DFT results

formula & space group & case & functional & remark & result \\
\hline
Ba2Cu4Zn5 & C2/m & (100) surface, 10.2 Å film & r²SCAN+SOC & - & work function 2.47 eV \\
YNbAsO & P4/nmm & (100) surface, 7.9 Å film & HSE06 hybrid DFT & doubtful: it includes the strain energy of another functional's geometry & surface energy 1.56 J/m² \\
Zn3Al5 & R-3m & - & MACE-MPA-0 (machine-learned potential) & - & elastic constant C44 24.55 GPa; highest zone-centre vibration of the computed cell 285.2 cm⁻¹; Poisson's ratio (Hill average) 0.390; longitudinal speed of sound in a polycrystal 4.681 km/s; transverse speed of sound in a polycrystal 1.991 km/s; elastic Debye temperature 265.3 K \\
BaIn2Ga & Amm2 & (010) surface, 12.6 Å film & HSE06 hybrid DFT & - & work function 3.37 eV \\
PdCuZnAl & P4mm & neutral Al on the Pd site, 32-atom cell & DFT (PBEsol) & - & density of states within about 0.4 eV of the Fermi level 0.273 states/eV per atom \\
Cd2Hg4Zn6Te9Se3 & Fmm2 & - & Stillinger-Weber (force field) & - & transverse speed of sound in a polycrystal 1.745 km/s; elastic Debye temperature 188.6 K \\
LaY3HfZr3O14 & R-3m & - & r2SCAN meta-GGA & doubtful & hole mass (harmonic mean over directions) 0.825 m_e \\
BeMg2SeS2 & Cm & - & PET-OMAD-S (machine-learned potential) & - & elastic Debye temperature 327.4 K \\
double perovskite Ba2MgUO6 & - & O-site N, 1 in 18 & r2SCAN meta-GGA & - & theoretical widest gap near the Fermi level 1.244 eV; theoretical gap between filled and empty levels 0.309 eV \\
211 MAX phase Nb2AlC & - & Al-site Sb, 1 in 8 & PBEsol+DMFT & - & largest lasting moment of a d shell in the paramagnet 0.093 μB; largest instantaneous moment of a d shell 1.701 μB \\
PtNi4CuAl4 & Amm2 & (010) surface, 7.6 Å film & HSE06 hybrid DFT & - & density of states within about 0.2 eV of the Fermi level 0.377 states/eV per atom \\
TiTa6W & Pm-3 & Zr substituting for W, 1 in 4 & r2SCAN meta-GGA & - & substitution energy 0.65 eV \\